DFT results

- alpha-quartz SiO$_{2}$: PBE (remark: doubtful: it includes the strain energy of another functional's geometry) total-energy difference E − E_C2221 9.48 meV/atom